## tetragonal rubidium tellurate (I-42m, No. 121)
DFT (LDA) results
lowest Γ-point phonon frequency excluding acoustic modes (imaginary reported as negative): 48.01 cm⁻¹
relative permittivity εr (electronic contribution, averaged over directions): 2.190
directionally averaged long-wavelength refractive index: 1.480
birefringence n∥ − n⊥ relative to the optic axis: -0.010

## Y4NS3 (Cmmm)
MACE-MPA-0 (machine-learned potential) results
lowest Γ-point phonon frequency excluding acoustic modes (imaginary reported as negative): 93.70 cm⁻¹

## orthorhombic TiNiGe (Pnma, No. 62), uniaxial strain ε = +1% along [010]
DFT-PBEsol results
lowest Γ-point phonon frequency excluding acoustic modes (imaginary reported as negative): 109.0 cm⁻¹

## GaTeCl (P21/m)
r2SCAN+D3(BJ) results
lowest Γ-point phonon frequency excluding acoustic modes (imaginary reported as negative): 49.10 cm⁻¹

## monoclinic Hf2PtSe3STe2 (Cm, No. 8), (001) in-plane biaxial strain of +3%
r2SCAN+D3(BJ) results
lowest Γ-point phonon frequency excluding acoustic modes (imaginary reported as negative): 46.86 cm⁻¹

## triclinic IBrCl2 (P-1, No. 2), at p = 8 GPa
HSE06+D3 results
lowest Γ-point phonon frequency excluding acoustic modes (imaginary reported as negative): 61.46 cm⁻¹

## orthorhombic Hg7Cu (Fmmm, No. 69)
DFT-r2SCAN results
lowest Γ-point phonon frequency excluding acoustic modes (imaginary reported as negative): -27.37 cm⁻¹

## cubic RhAsSe (P213, No. 198), (111) in-plane biaxial strain of -0.75%
DFT-r2SCAN results
lowest Γ-point phonon frequency excluding acoustic modes (imaginary reported as negative): 129.4 cm⁻¹
relative permittivity εr (electronic contribution, averaged over directions): 18.58
directionally averaged long-wavelength refractive index: 4.311

## trigonal HfZrPtSe6 (P3m1, No. 156), (0001) in-plane biaxial strain of -1%
r2SCAN+rVV10 results
lowest Γ-point phonon frequency excluding acoustic modes (imaginary reported as negative): 19.73 cm⁻¹

## trigonal LiScSeTe (P3m1, No. 156)
DFT-PBEsol results
lowest Γ-point phonon frequency excluding acoustic modes (imaginary reported as negative): 91.30 cm⁻¹
relative permittivity εr (electronic contribution, averaged over directions): 8.413
κl,avg (300 K): 5.087 W/(m K)
lattice thermal conductivity perpendicular to the c axis at 300 K: 6.653 W/(m K)
c-axis component of the lattice thermal conductivity tensor at 300 K: 1.954 W/(m K)
directionally averaged lattice thermal conductivity at 300 K without isotope scattering: 5.165 W/(m K)

## orthorhombic SrPtZn2Ga (Imm2, No. 44)
PET-MAD-S 1.6 (machine-learned potential) results
lowest Γ-point phonon frequency excluding acoustic modes (imaginary reported as negative): 69.62 cm⁻¹

## trigonal Ti3PtSe8 (P-3m1, No. 164)
r2SCAN+D3(BJ) results
lowest Γ-point phonon frequency excluding acoustic modes (imaginary reported as negative): 18.99 cm⁻¹

## monoclinic InGaAlSb3 (Cc, No. 9)
MACE-MPA-0 (machine-learned potential) results
lowest Γ-point phonon frequency excluding acoustic modes (imaginary reported as negative): 42.27 cm⁻¹

## Ba2MgSe2Cl2 (I4/mmm)
DFT-PBEsol results
lowest Γ-point phonon frequency excluding acoustic modes (imaginary reported as negative): -35.44 cm⁻¹
relative permittivity εr (electronic contribution, averaged over directions): 4.401
directionally averaged long-wavelength refractive index: 2.098
birefringence n∥ − n⊥ relative to the optic axis: -0.126

## rhombohedral LiBiS2 (R-3m, No. 166), (0001) in-plane biaxial strain of -0.75%
DFT-PBEsol results
lowest Γ-point phonon frequency excluding acoustic modes (imaginary reported as negative): 100.3 cm⁻¹
relative permittivity εr (electronic contribution, averaged over directions): 10.09
directionally averaged long-wavelength refractive index: 3.177

## orthorhombic W3VCN (Imm2, No. 44), (010) in-plane biaxial strain of +3%
DFT-r2SCAN results
lowest Γ-point phonon frequency excluding acoustic modes (imaginary reported as negative): 71.13 cm⁻¹